| formula | symmetry | case | functional | remark | calculated VBM–CBM gap [eV] | experiment |
|---|---|---|---|---|---|---|
| TiMo₃S₆Te₂ | P3m1 | - | rVV10 | - | 0.00 | - |
| InGa2AlP4 | P-42m | - | WC | - | 1.31 | - |
| Ba₃Mg₃Pd₃ZnCd₂ | Cm | - | HSE12s | - | 0.00 | - |
| Ba₃W₂N₆ | I4/mmm | - | HSE06 | - | 0.00 | - |
| FrRuF6 | R-3 | - | HSE12 | - | 4.59 | - |
| WPt₅ | P-62m | under uniaxial strain of +3% in the [1-100] direction | OFR2 | - | 0.00 | - |
| AgRhS2 | R-3m | - | GW (G0W0@r2SCAN) | - | 1.30 | - |
| Ga4BSb5 | R3m | - | r2SCAN+SOC | - | 0.00 | - |
| K₂AgI₂Br | Immm | cell parameters taken from K₂NaI₂Br | HSE06 | - | 3.31 | - |
| SrCO₃ | R32 | - | HSE06 | - | 6.38 | - |
| HfTi2GeC4 | P3m1 | - | r2SCAN50 | - | 3.88 | - |
| Mg2LuNbO6 | R3 | - | B1WC | - | 5.25 | - |
| La₂ZnSi | Fm-3m | cell parameters taken from La₂AgSi | HSE06 | - | 0.00 | - |
| Na₃SeO₄F | P-43m | - | B3PW91 | - | 6.48 | - |
| Cs2SF4Cl2 | I4/m | - | AM05 | - | 2.33 | - |
| Ca₃GeO₅ | P-43m | - | DD-RSH-CAM | - | 5.62 | - |
| Nb₃B₂ | P4/mbm | - | PBEsol+DMFT | - | 0.00 | band gap 0 eV (metallic, no gap) |
| In₇P₂As₂Sb₃ | R3m | under uniaxial strain of +1.2% in the [0001] direction | HSE06 | - | 0.00 | - |
| CsAu₂F₃ | Immm | cell parameters taken from CsAg₂F₃ | HSE06 | doubtful | 0.20 | - |
| Pt2S3Te | P3m1 | - | HSE06+D3(BJ) | doubtful: it relaxed to a cell whose proportions differ from the given one's by over 8% | 0.00 | - |
| Pb3SnSe2Te2 | R3m | - | LDA | - | 0.17 | - |
| Ti₂Ru₃P₂ | R3m | - | r2SCAN-L | - | 0.48 | - |
| BaCa | P4/mmm | - | AM05 | - | 0.00 | - |
| Ti4AlSn | C2/m | - | HSE12s | - | 0.00 | - |